SrCuInP2 [C2/m] by r²SCAN + spin-orbit coupling => valence-band spin splitting Δv 0.00 meV, valence-band spin-splitting coefficient α 0.00 eV Å, spin splitting of the conduction band 0.00 meV, k-linear conduction-band spin-splitting coefficient 0.00 eV Å
Ba₃Rh₂Ga₉ [Immm, no. 71] by r²SCAN => mean Bader basin volume V_Bader of Ba 27.1 Å³, mean Bader basin volume V_Bader of Rh 22.9 Å³, mean Bader basin volume V_Bader of Ga 21.0 Å³
MgZnZrO₄ [Imma, no. 74] by r²SCAN => mh* (∥ c) 1.8 m_0, hole effective mass along the a axis 2.0 m_0, mh* (∥ b) 4.5 m_0
Cs₃Ac₂PaTe₆ [C2/m, no. 12] by r²SCAN+rVV10 => N(EF) including spin-orbit coupling 0.56 per eV per atom
VPd₆Sn [P4/mmm, no. 123] by r²SCAN => number of electrons in occupied 3d states per V atom 3.6, occupied V 3d band center relative to the Fermi level -2.00 eV, number of electrons in occupied 4d states per Pd atom 9.3, occupied Pd 4d band center relative to the Fermi level -3.04 eV, number of electrons in occupied 5s states per Sn atom 1.4, occupied Sn 5s band center relative to the Fermi level -7.77 eV
Ca₂Sc₃Sn₄ [P2₁/c, no. 14] by r²SCAN => plasma energy 0.89 eV, root-mean-square Fermi velocity 1.72 ×10⁵ m/s, ρ0λ product 122 ×10⁻¹⁶ Ω m², minimum plasma energy ħω_p 0.67 eV, ħω_p (max) 1.06 eV, resistivity–mean free path product along the best axis 93.4 ×10⁻¹⁶ Ω m²
Mn₄AlSiC₂ [P-6m2, no. 187] by r²SCAN => rigidity modulus 94.7 GPa, E 242 GPa, negative ratio of transverse to axial strain 0.28, calculated density 5.72 g/cm^3, bulk modulus B 183 GPa, universal anisotropy factor AU 0.06
Y₂Ni₃RhGa₄ [P-4m2, no. 115] by r²SCAN => interband contribution to ε2 at 0.5 eV 81, interband contribution to ε2 at 0.75 eV 45, interband contribution to ε2 at 1 eV 33, interband contribution to ε2 at 1.25 eV 23, interband contribution to ε2 at 1.5 eV 19, interband contribution to ε2 at 2 eV 15
CoGe (cobalt monogermanide) [P6₃/mmc, no. 194] by r²SCAN => nearest-neighbour Co–Ge distance 2.38 Å
Tl₄Zr₆CCl₁₈ [C2/m, no. 12] by r²SCAN+rVV10 => mean Bader basin volume V_Bader of Tl 31.3 Å³, mean Bader basin volume V_Bader of Zr 12.8 Å³, mean Bader basin volume V_Bader of C 15.5 Å³, mean Bader basin volume V_Bader of Cl 29.2 Å³
Sr₃OTe₂ [C2/c, no. 15] by r²SCAN+rVV10 => EFG tensor eigenvalue Vzz for O -0.65 ×10²¹ V/m², (Vxx − Vyy)/Vzz at the O site 0.61, unsigned quadrupole coupling constant (QCC) of O 0.403 MHz, highest nuclear quadrupole resonance frequency of oxygen 0.114 MHz
AgCrF4 [Cmmm] by r²SCAN+U => electron DOS mass mde 0.77 m_0, Nc at room temperature 1.7e+19 cm^-3, E(next same-spin CB) − E(lowest CB) 0.64 eV, E_CBM(opposite spin) − E_CBM 0.66 eV, hole effective mass 3.1 m_0, mdh* 5.4 m_0
Hf₂TiO₆ [P4₂/mnm, no. 136] by HSE06 => calculated direct band gap 4.36 eV, calculated Eg (with SOC) 4.31 eV, calculated lowest direct bandgap including spin-orbit interaction 4.35 eV
RbPbTmCl₆ [P312, no. 149] by HSE06 (remark: 4f levels left out) => calculated direct band gap 5.63 eV
VTeSe₄ [C2/m, no. 12] by r²SCAN+rVV10 => magnetic moment at the V site 1.52 Bohr magnetons
FrPt(SO4)2 [P-1] by r²SCAN => net spin moment 0.00 Bohr magnetons per atom